DFT results

formula & case & theory & remark & out-of-plane IR intensity per cell [km/mol] \\
\hline
OH/H-terminated Ge(100)-(2×1) (one of each per dimer, all OH on the same side of the dimer row) & band of the Ge-O stretch of OH bonded to Ge (one mode per cell) at the reacting site after the step O-H* + Hf(NEtMe)4 → O-Hf(NEtMe)3* + HNEtMe, 1.3 nm² per periodic cell & rev-vdW-DF2 & not checked against measurements; the product may have lower forms & 11 \\
OH-terminated α-Al2O3(0001) with 15.3 bridging OH nm⁻² & band of the antisymmetric Si-H stretch of SiH3 bonded to O (2 modes per cell) at the reacting site after the step O-H* + SiH3(NSi2H6) → O-SiH3* + disilazane, 1.4 nm² per periodic cell & r²SCAN+rVV10 & not checked against measurements; the product may have lower forms & 1.5 \\
α-cristobalite SiO2(101) surface with 4.9 single silanol groups per nm² & band of the bend of OH bonded to Si (mixed with the Si-O stretch of OH bonded to Si; 3 modes per cell) at the reacting site after the step O-H* + HfCl4 → O-HfCl3* + HCl, 1.6 nm² per periodic cell & r²SCAN+rVV10 & not checked against measurements; the product may have lower forms; less sure, as it couples to atoms that were held & 110 \\
bare Ru(0001) surface & band of the scissor of NH2 bonded to two Ru (one mode per cell) at the reacting site after the step NH3 → NH2* + H* (NH3 dissociates at a bond to H), 1.0 nm² per periodic cell & rev-vdW-DF2 & not checked against measurements; the product may have lower forms & 29 \\
bare Si(100), with buckled dimers (p(2×2)) & band of the scissor of CH2 bonded to C and N (mixed with the antisymmetric deformation of CH3 bonded to C; antisymmetric deformation of CH3 bonded to N; 2 modes per cell) at the reacting site after the step Hf(NEtMe)4 → Hf(NEtMe)3* + NEtMe*, 1.2 nm² cell & r²SCAN+rVV10 & not checked against measurements; this method's intensities are noisy on Si and Ge, and weak ones by twofold or more; the product may have lower forms & 0.7 \\
β-Si3N4(0001) surface terminated with 6.0 NH2 and 6.0 NH per nm² & band of the Si-N stretch of NH2 bonded to Si (mixed with the bend of CH bonded to two C and Hf; motion of the slab's own bonds; one mode per cell) at the reacting site after the step N-H* + Hf(MeCp)2Me(OMe) → N-Hf(MeCp)2(OMe)* + CH4, 1.5 nm² per periodic cell & r²SCAN+rVV10 & not checked against measurements; the product may have lower forms & 0.1 \\
AlN(10-10) surface with each top-layer Al capped by one NH2 and each top-layer N by one H & band of the rock of CH3 bonded to Si (mixed with the antisymmetric Si-C stretch of CH3 bonded to Si; the 3rd highest in wavenumber of 3 such; 2 modes per cell) at the reacting site after the step N-H* + SiMe3(NMe2) → N-SiMe3* + HNMe2, 0.9 nm² per periodic cell & GGA-PBEsol & not checked against measurements; the product may have lower forms & 0.3 \\
hydroxylated (010)-oriented β-Ga2O3 surface with 5.8 × 10¹⁴ terminal and 5.8 × 10¹⁴ bridging OH per cm² & band of the bend of OH bonded to two Ga (the highest in wavenumber of 6 such; 2 modes per cell), 1.4 nm² per periodic cell & GGA-PBEsol & not checked against measurements & 5.1 \\
clean Si0.75Ge0.25(001)-2×1 & band of the antisymmetric deformation of SiH3 bonded to Si (2 modes per cell) at the reacting site after the step SiH4(g) → SiH3* + H* (at the two atoms of one dimer (bare Si and bare Si)), 2.4 nm² per periodic cell & r²SCAN+rVV10 & not checked against measurements; this method's intensities are noisy on Si and Ge, and weak ones by twofold or more; the product may have lower forms & 6.3 \\
OH-covered monoclinic HfO2(-111) (2.3 terminal OH nm⁻², 2.3 bridging OH nm⁻²) & band of the rock of CH2 bonded to C and Zn (one mode per cell) at the reacting site after the step O-H* + ZnEt2 → O-ZnEt* + C2H6, 1.3 nm² per periodic cell & r²SCAN+rVV10 & not checked against measurements; the product may have lower forms & 18 \\